First-principles data

Q: What does r2SCAN+rVV10 give for LaGe (space group Pnma) (same cell size and shape as LaSi)?
A: The electronic DOS in a window of about ±0.2 eV centered on the Fermi energy is 0.736 states/eV per atom.

Task: estimate the r2SCAN meta-GGA result for Cu$_2$AuIn$_2$ (space group P3m1).
Answer: electronic DOS in a window of about ±0.2 eV centered on the Fermi energy 0.244 states/eV per atom

Q: What does r2SCAN meta-GGA give for Sn$_2$Si$_3$CGe$_4$ (space group R3m)?
A: The electronic DOS in a window of about ±0.2 eV centered on the Fermi energy is 0.099 states/eV per atom.

Task: estimate the r2SCAN meta-GGA result for CaCdO$_2$ (space group P4/mmm).
Answer: electronic DOS in a window of about ±0.2 eV centered on the Fermi energy 0.062 states/eV per atom

Q: What does r2SCAN meta-GGA give for TiTaC$_2$ (space group C2/m) (+2.25% strain along [001], no Poisson relaxation)?
A: The electronic DOS in a window of about ±0.2 eV centered on the Fermi energy is 0.278 states/eV per atom, the strain energy is 9.408 meV atom⁻¹ and the σ$_{uniaxial}$ (tensile > 0) is 12.48 GPa.

Task: estimate the vdW-DF-cx result for Pd$_3$Hg (space group Pm$\bar{3}$m).
Answer: electronic DOS in a window of about ±0.2 eV centered on the Fermi energy 0.983 states/eV per atom and average Fermi velocity 3.542 10⁵ m/s

Task: estimate the DFT-LDA result for NiAl3 (space group R-3m) (+1.5% biaxial strain in the (0001) plane, other dimensions held).
Answer: electronic DOS in a window of about ±0.2 eV centered on the Fermi energy 0.305 states/eV per atom, strain energy 4.584 meV atom⁻¹ and mean in-plane stress σ$_∥$ (positive = tensile) 3.345 GPa

Task: estimate the LAK result for PdNi (space group R$\bar{3}$m).
Answer: electronic DOS in a window of about ±0.2 eV centered on the Fermi energy 0.364 states/eV per atom, average Fermi velocity 6.649 10⁵ m/s, spin polarisation near the Fermi level -30.28 % and maximum local spin moment 1.079 Bohr magnetons

Q: What does r2SCAN+D4 give for AuGaSeTe (space group R3m)?
A: The electronic DOS in a window of about ±0.2 eV centered on the Fermi energy is 0.612 states/eV per atom and the average Fermi velocity is 4.759 10⁵ m/s.

Task: estimate the DFT (PBEsol) result for Ti$_5$Te$_4$ (space group I4/m).
Answer: electronic DOS in a window of about ±0.2 eV centered on the Fermi energy 0.775 states/eV per atom

Task: estimate the PW91 result for Ta$_2$NbC$_3$ (space group I4/mmm) (under +3% shear between [100] and [001]).
Answer: electronic DOS in a window of about ±0.2 eV centered on the Fermi energy 0.288 states/eV per atom

Task: estimate the DFT (PBE) result for IrPt$_2$ (space group Immm) (remark: doubtful: the average over energy may be far from the value at the Fermi level itself, and can even change the other way).
Answer: electronic DOS in a window of about ±0.2 eV centered on the Fermi energy 1.726 states/eV per atom

Task: estimate the r2SCAN+rVV10 result for LiGaSSe (space group P3m1) (-1% biaxial strain in the (0001) plane).
Answer: electronic DOS in a window of about ±0.2 eV centered on the Fermi energy 0.182 states/eV per atom

Q: What does DFT-LDA give for CrNiAs (space group P$\bar{6}$2m) (remark: doubtful)?
A: The electronic DOS in a window of about ±0.2 eV centered on the Fermi energy is 0.498 states/eV per atom and the spin polarisation near the Fermi level is 46.64 %.

Q: What does DFT (PBEsol) give for Pb$_2$CGe (space group Cm)?
A: The electronic DOS in a window of about ±0.2 eV centered on the Fermi energy is 0.162 states/eV per atom.

Q: What does r2SCAN meta-GGA give for FeCo$_2$Ni$_4$Au (space group Pmm2) (ε$_{biax}$ = +2% in the (100) plane)?
A: The electronic DOS in a window of about ±0.2 eV centered on the Fermi energy is 0.672 states/eV per atom, the spin polarisation near the Fermi level is -57.38 % and the maximum local spin moment is 3.040 Bohr magnetons.

Q: What does DFT-LDA give for WMo2 (space group Fmmm) (-1% uniaxial strain along [001])?
A: The electronic DOS in a window of about ±0.2 eV centered on the Fermi energy is 0.548 states/eV per atom and the average Fermi velocity is 7.780 10⁵ m/s.

Task: estimate the WC result for a two-dimensional structure of FeBi$_2$Se$_4$ (+6% in-plane biaxial strain).
Answer: electronic DOS in a window of about ±0.2 eV centered on the Fermi energy 0.610 states/eV per atom, spin polarisation near the Fermi level -91.26 % and maximum local spin moment 3.321 Bohr magnetons

Q: What does DFT (PBE) give for Nb$_6$AlIn (space group Pm$\bar{3}$)?
A: The electronic DOS in a window of about ±0.2 eV centered on the Fermi energy is 1.496 states/eV per atom.

Q: What does DFT-LDA give for BaMoS$_3$ (space group P6$_3$/mmc)?
A: The electronic DOS in a window of about ±0.2 eV centered on the Fermi energy is 0.507 states/eV per atom, the spin polarisation near the Fermi level is 51.70 % and the maximum local spin moment is 0.995 Bohr magnetons.

Q: What does r2SCAN meta-GGA give for D0a NbNi$_3$ (ε$_{biax}$ = -3% in the (001) plane)?
A: The electronic DOS in a window of about ±0.2 eV centered on the Fermi energy is 0.570 states/eV per atom, the strain energy is 28.13 meV atom⁻¹ and the mean in-plane stress σ$_∥$ (positive = tensile) is -12.44 GPa.

Q: What does DFT (PBE) give for NbNBr (space group Cmmm)?
A: The electronic DOS in a window of about ±0.2 eV centered on the Fermi energy is 0.499 states/eV per atom.

Q: What does r2SCAN meta-GGA give for Au3Cd2 (space group P-3m1)?
A: The electronic DOS in a window of about ±0.2 eV centered on the Fermi energy is 0.290 states/eV per atom.

Q: What does GFN1-xTB (tight binding) give for NbWS$_2$Se$_2$ (space group P3m1) (ε$_{biax}$ = -2.4% in the (0001) plane)?
A: The electronic DOS in a window of about ±0.2 eV centered on the Fermi energy is 0.758 states/eV per atom, the strain energy is 10.58 meV atom⁻¹ and the mean in-plane stress σ$_∥$ (positive = tensile) is -4.318 GPa.